Computed values

formula & space group & system & functional & remark & isotropic ¹⁷O hyperfine coupling a [MHz] & axial ¹⁷O hyperfine coupling b (A∥ = a + 2b) [MHz] & quadrupole coupling eQVzz/h of ¹⁷O [MHz] & net spin on the atom (in its Voronoi cell) [electrons] \\
\hline
α-quartz silicon(IV) oxide & P3₂21 & oxygen divacancy (VO–VO), charge +1, spin 1/2, about C1 symmetry, nucleus: O with 2 Si at 1.61 to 1.64 Å, 1.64 Å from the atom with the most spin, the lower in isotropic coupling's size of 2 such & DD-PBE0 on HSE06 geometries & this charge is never the stable one & -22.5 & -10.5 & -5.60 & 0.063 \\